First-principles data

Calculations on BCl3 adsorbed on Mo(321) precovered with 23.4 B per nm² (1.11 nm² cell) with rev-vdW-DF2 (remark: the surface itself rearranges; the layer rearranges into a lower form than its reference; an adsorbed state may be short-lived; the layer has a lower arrangement that the search missed) yield a shortest bond from adsorbate B to surface B of 1.81 Å, a shortest bond from adsorbate B to surface Mo of 2.42 Å, a shortest bond from adsorbate Cl to surface Mo of 2.51 Å and a longest Cl-B bond length within the adsorbate of 1.97 Å.